Calculated properties

formula & symmetry & system & theory & result \\
\hline
WN on 3C-SiC(110) & - & - & r2SCAN & interface energy -0.35 J/m² \\
diamond-cubic germanium & Fd-3m, no. 227 & pair made of a substitutional gallium atom and a substitutional aluminum atom & HSE06 & binding energy (positive if they attract) (Fermi level at the valence band's top) -0.35 eV; binding energy (positive if they attract) (between neutral defects) -0.35 eV \\
BaIn2PaCl8 & Pmmm & - & r2SCAN+rVV10 & mean Bader charge (Ba) 1.62 e; mean Bader charge (In) 0.84 e; mean Bader charge (Pa) 2.52 e; mean Bader charge (Cl) -0.73 e \\
GeIrTe & P21/c & - & r2SCAN & quadrupole coupling size (Ir) 251 MHz; highest NQR line (Ir) 126 MHz \\
intermetallic V2Pd9In & P4/mmm, no. 123 & - & r2SCAN with spin–orbit coupling & orbital moments (spins along c, V) 0.003 μB; orbital moments (spins along a, V) 0.007 μB \\
silver copper tantalum selenide AgCu2TaSe4 & P-42m, no. 111 & magnesium on the copper site & r2SCAN+rVV10 with HSE06 band edges & unpaired electrons (charge -1) 2 \\
PbI2 on BiTeCl & - & - & r2SCAN+rVV10 with HSE06 band edges & electron barrier from the lower sheet into the upper 1.530 eV \\
intermetallic NiAu3Bi8 & R-3, no. 148 & - & r2SCAN+rVV10 & field gradient Vzz (Au) -2.84 ×10²¹ V/m²; field gradient's asymmetry (Au) 0.46 \\
P41212 TeO2(110) on C2/c SrGeO3(10-1) & - & - & r2SCAN+rVV10 & work of separation 0.80 J/m²; interface dipole -0.91 eV \\
FePS & Pmn21, no. 31 & - & r2SCAN with spin–orbit coupling & orbital moments (spins along a, Fe) 0.014 μB; orbital moments (spins along b, Fe) 0.026 μB \\
magnesium iridium silicide Mg3Ir2Si & Fd-3m, no. 227 & - & r2SCAN & field gradient Vzz (Ir) -17.3 ×10²¹ V/m²; field gradient's asymmetry (Ir) 0.00 \\
Ag5AuZn2 & Pbam & - & r2SCAN & field gradient Vzz (Au) -8.13 ×10²¹ V/m²; field gradient's asymmetry (Au) 0.38; quadrupole coupling size (Au) 108 MHz; highest NQR line (Au) 55.0 MHz \\
CsInP2O7 (cesium indium diphosphate) & P21/c, no. 14 & at 300 K & r2SCAN & frequency below which heat is carried in 100 nm grains (90%) 334 cm-1 \\
strontium platinum germanide SrPtGe & P213, no. 198 & - & r2SCAN & field gradient Vzz (Pt) 29.9 ×10²¹ V/m²; field gradient's asymmetry (Pt) 0.00 \\
CuGa2AsSe2 & I-4m2, no. 119 & nitrogen on the selenium site & DD-RSH-CAM & transition level above valence band (0/-1) 0.63 eV; transition level below conduction band (0/-1) 0.56 eV \\
titanium iron germanide TiFeGe2 & P4/nmm, no. 129 & - & r2SCAN with spin–orbit coupling & orbital moments (spins along c, Fe) 0.057 μB; orbital moments (spins along a, Ti) 0.012 μB; orbital moments (spins along a, Fe) 0.061 μB \\